{"formula": "trigonal SnSi4C5", "sg": "P3m1", "xc": "PET-MAD-S 1.6 (machine-learned potential)", "heat of formation [eV/atom]": -0.01}
{"formula": "monoclinic LaSbO4", "sg": "C2/c", "xc": "DFT (PBEsol)", "heat of formation [eV/atom]": -2.36}
{"formula": "Ta4NbWC3", "sg": "P3m1", "xc": "DFT (PBEsol)", "heat of formation [eV/atom]": -0.56}
{"formula": "tetragonal Zr2AuZn", "sg": "P4/mmm", "xc": "RPA@r²SCAN", "remark": "doubtful: it includes the strain energy of another functional's geometry", "heat of formation [eV/atom]": -0.36}
{"formula": "tetragonal Pb2BiNbO6", "sg": "P4/mmm", "xc": "optB88-vdW", "remark": "doubtful: it includes the strain energy of another functional's geometry", "heat of formation [eV/atom]": -1.67}
{"formula": "monoclinic BaY2O3", "sg": "C2/m", "xc": "SevenNet-0 (machine-learned potential)", "heat of formation [eV/atom]": -2.76}
{"formula": "Ba2Ir", "sg": "P63mc", "xc": "optB88-vdW", "remark": "doubtful: it relaxed to a cell whose proportions differ from the given one's by over 8%", "heat of formation [eV/atom]": -0.23}
{"formula": "hexagonal Ru3Rh", "sg": "P6_3/mmc", "xc": "PET-OMat-S (machine-learned potential)", "heat of formation [eV/atom]": 0.01}
{"formula": "tetragonal YZnCuSi2", "sg": "I-4m2", "xc": "HSE06 hybrid DFT", "heat of formation [eV/atom]": -0.50}
{"formula": "chalcopyrite CdGeP2", "sg": "I-42d", "xc": "r2SCAN meta-GGA", "heat of formation [eV/atom]": -0.17, "expt.": "formation enthalpy -97.2 kJ/mol, or -0.252 eV/atom"}
{"formula": "monoclinic Cs3Bi3Te2SSe3", "sg": "Cm", "xc": "PET-OMat-S (machine-learned potential)", "heat of formation [eV/atom]": -0.71}
{"formula": "trigonal SrMg2AsP", "sg": "P3m1", "case": "3/3 SL", "xc": "DFT-LDA", "remark": "doubtful: it includes the strain energy of another functional's geometry", "heat of formation [eV/atom]": -1.00}
{"formula": "monoclinic AgAsCO", "sg": "P2_1/m", "xc": "rVV10", "heat of formation [eV/atom]": -0.10}
{"formula": "Co4AlSi3", "sg": "Im-3m", "xc": "DFT (PBEsol)", "heat of formation [eV/atom]": -0.59}
{"formula": "Al2SnGeSe3S", "sg": "Cm", "xc": "DFT-LDA", "heat of formation [eV/atom]": -0.60}
{"formula": "tetragonal TaNi2Cu", "sg": "P4/mmm", "xc": "OFR2", "heat of formation [eV/atom]": -0.11}
{"formula": "KCu2NbS4", "sg": "Ama2", "xc": "r²SCAN+SOC", "heat of formation [eV/atom]": -1.02}
{"formula": "orthorhombic RbKAuAs", "sg": "Ama2", "xc": "r²SCAN+D4", "heat of formation [eV/atom]": -0.58}
{"formula": "tetragonal Ti3NbZn2", "sg": "P4/mmm", "xc": "DFT (PBEsol)", "heat of formation [eV/atom]": -0.13}
{"formula": "rhombohedral RbK4AuP2", "sg": "R-3m", "xc": "r2SCAN meta-GGA", "heat of formation [eV/atom]": -0.49}
{"formula": "monoclinic Pb4SSe2Te", "sg": "C2/m", "xc": "WC", "remark": "doubtful: it includes the strain energy of another functional's geometry", "heat of formation [eV/atom]": -0.47}
{"formula": "orthorhombic LiTlBr2", "sg": "Cmcm", "xc": "DFT-LDA", "heat of formation [eV/atom]": -1.35}
{"formula": "tetragonal SnSi2Ge3", "sg": "I-4m2", "xc": "r²SCAN-L", "heat of formation [eV/atom]": 0.07}
{"formula": "hexagonal SrPt3Si2", "sg": "P6/mmm", "xc": "rSCAN", "heat of formation [eV/atom]": -0.87}